| Crystal | Space group | System | experiment | Method | Remark | Result |
|---|---|---|---|---|---|---|
| Al6Nb | C2/m, #12 | - | - | HSE06 | - | bulk modulus 100 GPa |
| CaBa4O5 | I4/m, #87 | - | - | WC | - | calculated band gap 2.12 eV |
| VW2S3Se3 | Cm, #8 | +1.5% biaxial strain in the (100) plane | - | rev-vdW-DF2 | - | density of states within about 0.2 eV of the Fermi level 0.410 states/eV per atom; energy relative to the unstrained cell 3.045 meV/atom; mean in-plane stress, positive in tension 1.778 GPa |
| Zn3Be2Se3Te2 | R3m, #160 | - | - | PBEsol | - | mean electron effective mass 0.13 m_e |
| Al3CuCo2 | P4/mmm, #123 | -0.75% biaxial strain in the (100) plane | - | r2SCAN | - | volume 11.7 Å³/atom |
| SnHgSr2 | Pm-3m, #221 | - | - | GAM | doubtful: it includes the strain energy of another functional's geometry | energy relative to the Fm-3m order 51.70 meV/atom |
| Ba2Cs2AsSb | P4mm, #99 | - | - | r2SCAN | - | mean electron effective mass 0.30 m_e |
| C6N4 | P21/c, #14 | - | - | PBEsol+D3(BJ) | - | mean electron effective mass 1.50 m_e |
| AlHf2NbO8 | I-4m2 | -2.4% biaxial strain in the (001) plane | - | HSE06 | - | strain normal to the (001) plane 1.824 % |
| Ni3Pt2Mo3Mn2 | P4/mmm, #123 | - | - | PET-OMat-S (machine-learned potential) | - | bulk modulus 196 GPa |
| CdPb2Te3 | I4/mmm, #139 | - | - | PBEsol | - | elastic constant C33 115.8 GPa; elastic constant C44 13.24 GPa; Poisson's ratio (Hill average) 0.281; longitudinal speed of sound in a polycrystal 3.108 km/s; transverse speed of sound in a polycrystal 1.716 km/s; elastic Debye temperature 180.4 K |
| GaMnMo4Se8 | F-43m, #216 | -3% biaxial strain in the (111) plane, other dimensions held | - | HSE06 | - | net magnetic moment 0.29 μB/atom |
| TiRh2Al5 | Cm | -0.8% uniaxial strain along [001] | - | PBEsol | - | volume 14.7 Å³/atom |
| HfBaAs2O8 | P-3m1, #164 | - | - | LDA | - | mean electron effective mass 0.48 m_e |
| C2H6Hg | P21/c, #14 | - | - | evGW0@r2SCAN | - | calculated band gap 6.42 eV |
| RaZn2P2 | P-3m1 | - | - | PBEsol | - | mean electron effective mass 0.32 m_e |
| PdSiTe | Pca21, #29 | +1% biaxial strain in the (100) plane | - | PBEsol | - | energy relative to the unstrained cell 2.671 meV/atom; mean in-plane stress, positive in tension 2.118 GPa |
| Mn2N | Pbcn | spins ferromagnetic | Mn2N (orthorhombic, Pbcn): ordered moment 1.6 μB (for Mn, 120 K) | HSE12s | - | largest spin moment on one atom 3.504 μB |
| Ge3Si3N8 | R3, #146 | - | - | PBEsol | - | mean electron effective mass 0.35 m_e |
| Co7Mo | P-6m2, #187 | - | - | optB86b-vdW | - | volume 10.9 Å³/atom |
| Au2PbBaAs2 | P-3m1, #164 | -0.8% biaxial strain in the (11-20) plane | - | r2SCAN | - | strain normal to the (11-20) plane 0.648 % |
| VPt3Se6Te2 | P3m1 | +1% uniaxial strain along [11-20] | - | HSE06+D3(BJ) | - | largest spin moment on one atom 1.929 μB |
| Al12Y | Fm-3m, #225 | - | - | HSE06 | - | density of states within about 0.4 eV of the Fermi level 0.156 states/eV per atom |
| SiSeS | P2/m, #10 | - | - | HSE06 | - | calculated smallest direct gap 0.986 eV |